Within HSEsol, Cr substituting for Ti in TiCu2Al in Fm-3m (1 in 8) is found to have a density of states within about 0.4 eV of the Fermi level of 0.287 states/eV per atom, a spin polarisation near the Fermi level of 12.13 %, a net spin moment of the cell of 3.508 μB and a largest spin moment on one atom of 3.802 μB. The (10-10) facet of W3Mo3Al2 in R32, rhombohedral (8.1 Å film) was studied in hybrid DFT (HSE06) (remark: doubtful: it includes the strain energy of another functional's geometry), where its surface energy equals 3.23 J/m2. Co3PdNi2 in P-6m2, hexagonal was studied in DFT-PBEsol, where its density of states within about 0.2 eV of the Fermi level equals 1.034 states/eV per atom, its spin polarisation near the Fermi level equals -68.98 %, its shear modulus (Hill average) equals 96.80 GPa, its Young's modulus (Hill average) equals 254.0 GPa, its elastic constant C11 equals 366.0 GPa and its elastic constant C12 equals 169.7 GPa. CsRbNbVN4 in F-43m, cubic was studied in PET-OMAD-S (machine-learned potential), where its Poisson's ratio (Hill average) equals 0.368, its longitudinal speed of sound in a polycrystal equals 5.703 km/s, its transverse speed of sound in a polycrystal equals 2.609 km/s and its elastic Debye temperature equals 325.0 K.